Simulation summary

Mn₂TiTe₆ [C2/m], under +4.5% shear between [010] and [001]
functional: HSE
largest local spin magnetic moment μ_spin: 3.820 Bohr magnetons

Al₆NAs₅ [R3]
functional: GFN1-xTB (tight binding)
mean atomic volume: 19.4 Å³ per atom

C50H48N6O2 [P-1]
functional: rVV10
E_form: -0.09 eV per atom

Al₃Cu₈CoTi₄ [P4/mmm], P = 8 GPa
functional: r2SCAN+rVV10
net spin moment: 0.31 Bohr magnetons per atom